Crystal; Symmetry; Case; expt.; Method; Remark; Result
HfNb3C4; Cmmm; (100) surface; -; r2SCAN; -; surface energy γ 1.60 J/m2
ScTi; Pbcm, #57; -; -; r2SCAN; -; "G 42 GPa; Young's modulus 104 GPa"
MnAu4; I4/m, #87; (231) facet; -; r2SCAN; -; surface energy γ 1.11 J/m2
NaBiSe2; R-3m, #166; -; -; HSE06; -; "calculated lowest direct bandgap 1.85 eV; calculated band gap including spin-orbit coupling 1.08 eV"
Lu3Ir3Ga8; Immm, #71; (001) facet; -; r2SCAN; -; vacuum work function 4.17 eV
Ag2HgSnS4; I-42m; -; Ag2HgSnS4 (wurtzite-stannite, Pmn21): band gap = 1.32 eV; HSE06; -; calculated energy gap 1.01 eV
MgCoO2; P4/mmm; -; -; r²SCAN+U+rVV10; -; atomic volume 9.4 Å^3/atom
BaLaBi2S6; P2_1/c, #14; -; -; r²SCAN+rVV10; -; "G 28 GPa; Young's modulus 72 GPa"
MgBe4Te5; P3m1, #156; (21-30) facet; -; r²SCAN+rVV10; -; surface energy γ 0.44 J/m2
L10 PtZn; P4/mmm, #123; -; -; r2SCAN; -; calculated energy gap 0.00 eV
Pd15Sb; P4/mmm, #123; -; -; r2SCAN; the magnetic order is undecided; magnetic moment 0.17 μ_B/atom
Lu2GeO5; C2/c, #15; -; -; r2SCAN; -; bulk modulus B0 88 GPa
HeV54; P-4m2; no spin; -; r2SCAN; -; "calculated density 6.33 g/cc; cohesive energy (E_coh) 4.53 eV per atom; density of states at the Fermi level 1.497 per eV per atom"
3C-SiC; F-43m; Se on C's site; -; the study of a defect in HSE06 (with r²SCAN's lattice and size correction); -; "HSE06 donor charge transition level below the conduction band minimum 0.03 eV; HSE06-calculated depth ΔE of the deepest defect level from the closer of Ec and Ev 0.32 eV"
anti-Ruddlesden–Popper Ca4As2O; I4/mmm; -; -; r2SCAN; -; "calculated density 3.42 g/cc; energy relative to the most stable decomposition products -51 meV/atom; cohesive energy (E_coh) 4.37 eV per atom"
ScTaOs2; Fm-3m, #225; -; -; r2SCAN; -; "calculated density 15.68 g/cc; energy relative to the most stable decomposition products -92 meV/atom; cohesive energy (E_coh) 7.66 eV per atom; density of states at the Fermi level 0.09 per eV per atom"
Zr4Sb3; I-43d, #220; -; -; r²SCAN+rVV10; -; bulk modulus B0 115 GPa
Sc3Zr4N8; C2/m, #12; -; -; r²SCANh; -; magnetic moment 0.00 μ_B/atom
Ba2Nb5O9; P4/mmm; -; -; r2SCAN; -; ΔHf -2.83 eV per atom
Pb3ZrTi2O9; Pmm2, #25; Cu_Pb defect; -; r²SCAN, against HSE06's band edges; -; "position of the defect's donor level below E_CBM 2.57 eV; acceptor ionization energy 2.22 eV; min(ET − EV, EC − ET) for the deepest defect level 1.17 eV; defect-related photoluminescence (PL) peak energy 1.10 eV; classical barrier for nonradiative carrier capture 0.27 eV"
LaSnBi; Cmcm, #63; -; -; r²SCAN+rVV10; -; "calculated density 8.31 g/cc; energy relative to the most stable decomposition products 5 meV/atom; cohesive energy (E_coh) 4.28 eV per atom; density of states at the Fermi level 0.34 per eV per atom"
titanium oxide sulfate; C2/c, #15; -; -; r2SCAN; -; bulk modulus B0 72 GPa
YMoN3; Pna21; -; -; r2SCAN; -; magnetic moment 0.00 μ_B/atom
Ca3VN3; Cmcm; -; -; PBEsol with ACBN0's U's; -; ⟨U_p⟩ (ACBN0, most electronegative anion) 6.0 eV